r2SCAN+rVV10 gives the (001) surface of rutile (P42/mnm) TiO2 (with water at a chemical potential of -1.0 eV from a free molecule's energy at 0 K, lowest termination found) (remark: not checked against measurements) a water coverage of 9.5 H2O per nm². r2SCAN+rVV10 gives the (111) surface of m-phase (P21/c) Hf$_{0.5}$Zr$_{0.5}$O$_2$ (with water at a chemical potential of -1.0 eV from a free molecule's energy at 0 K, lowest termination found) (remark: not checked against measurements) a water coverage of 6.1 H2O per nm².